Calculated properties

Compound  Space group  Functional  Result
LaAgSe2  No. 6  r2SCAN+rVV10  mean electron mass 0.42 electron masses
RbCuSbCl6  No. 1  r2SCAN+rVV10  hole mass (at 7° from [111]) 7.1 m_e; hole mass (at 6° from [1−10]) 11 m_e; hole mass (at 6° from [11−1]) 20 m_e
Y3Ni2Ru  P4/mmm  DFT-r2SCAN  colour CIELAB (L*) 74; colour CIELAB (a*) 4; colour CIELAB (b*) 3; colour CIELAB (C*) 5
CrIr2Al8  Immm  DFT-r2SCAN  states at the Fermi level 0.12 per eV per atom
CdHF3  P21/c  r2SCAN+SOC  valence spin splitting 0.00 meV; valence spin splitting coefficient α 0.00 eV Å; conduction spin splitting 0.00 meV; conduction spin splitting coefficient α 0.00 eV Å
YPd4Si2  No. 136  DFT-r2SCAN  field gradient Vzz (Si) -0.67 ×10²¹ V/m²; field gradient's asymmetry (Si) 0.13
Ti4Rh5Cu  No. 123  DFT-r2SCAN  interband ε2 (0.5 eV) 51; interband ε2 (0.75 eV) 39; interband ε2 (1 eV) 33; interband ε2 (1.25 eV) 26; interband ε2 (1.5 eV) 22; interband ε2 (2 eV) 22
MgRu6Ga5  No. 71  DFT-r2SCAN  elastic constant (C44) 120 GPa; elastic constant (C55) 70.4 GPa; elastic constant (C66) 116 GPa